Computed values

With r²SCAN, we obtain for Mg2RhCu3 (R-3m) a net magnetization of 0.00 μB per atom.
Calculations on Bi2SeS2 (Pnma) with HSE06+D3 yield a net magnetization of 0.00 μB per atom.
Calculations on Ba2Mg7 (R-3m) with r²SCAN+rVV10 yield a net magnetization of 0.00 μB per atom.
With HSE06, we obtain for CsBiO2 (C2/c) a net magnetization of 0.00 μB per atom.